Calculated properties

At the GGA-PBE level, Ru2NbTi (space group P4/mmm) shows a mean density of states in a window of roughly ±0.4 eV centred on EF of 0.759 states/eV per atom.
According to PET-OMat-S (machine-learned potential), FeCoPdNi (space group Pmmm) has an atomic volume of 12.3 Å³/atom.
At the GGA-PBE level, an ultrathin sheet of NiBr2 (bilayer, 180° twist, Br on top of Br) shows a maximum site-projected spin moment of 1.406 μB.
At the PBE+D3(BJ) level, an ultrathin sheet of Cr2S2Se (bilayer, parallel stacking, S above subsurface S) shows an E_vac − EF of 5.02 eV.